First-principles data

Task: estimate the r2SCAN+rVV10 result for a rearranged form of amorphous Ta2O5 with OH, after adsorbing 4.7 HF per nm² (1.27 nm² cell) (remark: a rebuilt layer, which a real surface needn't reach; from a provisional projection; one patch of a glass that a learned potential made).
Answer: mean ICOHP for F-Ta pairs where the added F binds to 1 Ta -5.98 eV and mean fluorine–tantalum bond order (ICOBI) for added fluorine bound to 1 Ta 0.67